Simulation summary

rubidium bismuth uranium selenide (Rb3BiU3Se8) in No. 166 was studied in r2SCAN+rVV10, where its ΔE_f equals -1.44 eV atom⁻¹.
Within r2SCAN, samarium osmium boride (SmOs4B4) in No. 86 is found to have a N_5d(E_F) of Sm in states/(eV·Sm atom) of 0.33, a N_5d(E_F) of Os in states/(eV·Os atom) of 1.27 and a N_2p(E_F) of B in states/(eV·B atom) of 0.19.
Within r2SCAN+rVV10, cesium indium bromide (Cs3In2Br7) in No. 139 is found to have an interband ε_2 at 0.5 eV of 0.79, an interband ε_2 at 0.75 eV of 7.6, an interband ε_2 at 1 eV of 0.02, an interband ε_2 at 1.25 eV of 0.00, an interband ε_2 at 1.5 eV of 0.00 and an interband ε_2 at 2 eV of 0.00.
Within r2SCAN, Ni5Ga3 in Pbam is found to have an interband ε_2 at 3 eV of 7.8 and an interband ε_2 at 5 eV of 11.
Within r2SCAN, intermetallic CuGa in No. 12 is found to have a Pugh's ratio B/G of 2.02, a longitudinal sound velocity of 4.89 km/s, a transverse speed of sound of 2.67 km/s, a mean sound speed of 2.98 km/s, a Debye temperature of 369 K and a minimal lattice thermal conductivity (k_min) of 0.98 W/(m K).
rubidium actinium tin bromide (RbAcSn2Br8) in No. 2 was studied in r2SCAN+rVV10, where its ΔE_f equals -1.46 eV atom⁻¹.
Within r2SCAN, CsPb2IF4 in No. 123 is found to have an electron effective mass m* of 0.37 m_0.
Within r2SCAN, intermetallic Pd6PtCu2 in No. 136 is found to have a copper electric field gradient (V_zz) of 0.22 ×10²¹ V/m², an asymmetry parameter η of the Cu EFG tensor of 0.40, a modulus of the copper nuclear quadrupole coupling e²Qq/h of 1.17 MHz and a frequency of the uppermost Cu NQR line of 0.602 MHz.
Zr3AlB4 in Pmmm was studied in r2SCAN (remark: metallic, and in good metals electrons carry most of the heat), where its Pugh's ratio B/G equals 1.21, its longitudinal sound velocity equals 8.21 km/s, its transverse speed of sound equals 5.15 km/s, its mean sound speed equals 5.67 km/s, its Debye temperature equals 730 K and its minimal lattice thermal conductivity (k_min) equals 1.9 W/(m K).
GdY2PdPt2In3 in No. 38 was studied in r2SCAN, where its theoretical bandgap energy equals 0.00 eV.
Within r2SCAN, zirconium aluminum silicide (Zr2Al3Si2) in No. 12 is found to have a G of 75.2 GPa, a Young's modulus of 188 GPa, a ν of 0.25, a mass per unit volume of 4.54 g cm⁻³, a bulk modulus −V(∂P/∂V) of 127 GPa and a universal elastic anisotropy index of 0.29.
Within r2SCAN, vanadium iron ruthenium silicide (VFeRuSi) in No. 216 is found to have a σ_abs/V for a small spherical nanoparticle in water at λ = 400–700 nm of 8.2 μm²/μm³ and a σ_abs/V for a small spherical nanoparticle in water at λ = 700–1350 nm of 3.3 μm²/μm³.
strontium lanthanum germanide (Sr2LaGe6) in No. 191 was studied in r2SCAN, where its average QTAIM atomic volume of Sr equals 19.8 Å^3, its average QTAIM atomic volume of La equals 24.3 Å^3 and its average QTAIM atomic volume of Ge equals 27.0 Å^3.
Cs3SbBr2F6 in No. 12 was studied in r2SCAN, where its energy above hull (E_hull) equals 65 meV/atom, its cohesive energy equals 3.52 eV atom⁻¹, its mass per unit volume equals 3.28 g cm⁻³ and its E_form (SOC) equals -2.474 eV atom⁻¹.
Within r2SCAN, ordered ScPtIn0.5Ga1.5 in No. 8 is found to have a color coordinate L* of 77, a CIELAB a* of 0.00, a CIELAB b* of 3 and a C*_ab of 3.
Zr6PdGe2 in P-62m was studied in r2SCAN, where its incompressibility equals 124 GPa.